First-principles data

AgPd(SO4)2 [#12], for T = 300 K / r2SCAN / median speed (heat carriers along the worst direction) 1.3 km/s / median lifetime (heat carriers along the worst direction) 5.0 ps
MgAl2O4 spinel [#227] / r2SCAN / band edge's slope at 300 K (valence edge at a fixed lattice) 0.31 meV/K / band edge's zero point shift (valence edge at a fixed lattice) 461 meV / band edge's shift at 300 K (valence edge at a fixed lattice) 501 meV
Ba4ZrO6 [#167] / r2SCAN / vibrational free energy (50 K) 42 meV/atom / vibrational free energy (100 K) 38 meV/atom / vibrational free energy (200 K) 22 meV/atom / vibrational free energy (298 K) -4 meV/atom / vibrational free energy (600 K) -125 meV/atom / vibrational free energy (1000 K) -343 meV/atom
K3TaSe4 [Pnma] / r2SCAN+rVV10 and r2SCAN / electron Frohlich coupling 6.76 / hole Frohlich coupling 4.48 / hole polaron binding 77 meV / hole polaron mass 5.0 m_e / mean longitudinal polar phonon 16 meV
zinc-blende MgTe, Mg 2p level, reference: magnesium, in space group 194 / r2SCAN / binding energy from the valence band top 49.56 eV / binding energy shift 0.06 eV / initial state part of the shift -1.04 eV / screening part of the shift 1.10 eV
YAgSe2 [#19] / r2SCAN + spin-orbit coupling / undoped Seebeck coefficient (a, 900 K) -411 μV/K / undoped Seebeck coefficient (b, 900 K) 478 μV/K / undoped Seebeck coefficient (c, 900 K) 622 μV/K
YCu3V4O12 [C2/m] / r2SCAN+U / volume 9.8 Å³/atom
Sr3SiO [Pnma], Si 2p3/2 core level / HSE06 / binding energy from the valence band top 97.90 eV
Cs2YbCl4 [I4/mmm], electrons / r2SCAN + spin-orbit coupling (remark: The undoped crystal's own electrons and holes change the coefficient by 10 μV/K or more up to 10¹⁹ per cm³ at 600 K and up to 10²⁰ at 900 K, and the second set's often at heavier doping and lower temperature too. Those values hang on the gap, and on giving electrons and holes the same relaxation time. r2SCAN usually makes a gap too narrow. HSE06 gives these bands a gap of 2.19 eV) / highest power factor over relaxation time (300 K) 4.6 ×10¹⁰ W/(m K² s) / highest power factor over relaxation time (600 K) 14 ×10¹⁰ W/(m K² s) / highest power factor over relaxation time (900 K) 25 ×10¹⁰ W/(m K² s)
Sc2TeO6 [#150], for T = 600 K / r2SCAN / lattice thermal conductivity within one 100 nm grain (a) 2.9 W/(m K) / lattice thermal conductivity within one 100 nm grain (b) 2.9 W/(m K) / lattice thermal conductivity within one 100 nm grain (c) 3.2 W/(m K)
InBr2 [#52] / r2SCAN and r2SCAN+rVV10 / electronic permittivity 4.03 / ionic permittivity 8.76 / refractive index 2.01 / birefringence 0.082 / reflectance below the gap 0.112 / electronic polarisability 12.4 Å³ per formula unit
CaAgBi [#186] / r2SCAN+rVV10 / mean on site force constant (Ca) 56 N/m / mean on site force constant (Ag) 54 N/m / mean on site force constant (Bi) 97 N/m